Calculated properties

r2SCAN meta-GGA run on Co6Pt12Cu in R-3 finished: unsigned on-site spin magnetic moment (Co, w/ SOC) = 2.20 μB, unsigned on-site spin magnetic moment (Pt, w/ SOC) = 0.32 μB, total spin magnetic moment with spin-orbit coupling = 16.21 μB per formula unit